Calculated properties

At the DFT-HSE06 level, In<sub>5</sub>AlN<sub>3</sub>As<sub>3</sub> in P3m1 shows a density of states within about 0.4 eV of the Fermi energy of 0.061 states/eV per atom. According to r2SCAN+D3(BJ)-ATM, C<sub>6</sub>Cl<sub>2</sub>As<sub>2</sub>S<sub>4</sub> in P2<sub>1</sub>/c has a density of states within about 0.4 eV of the Fermi energy of 0.086 states/eV per atom.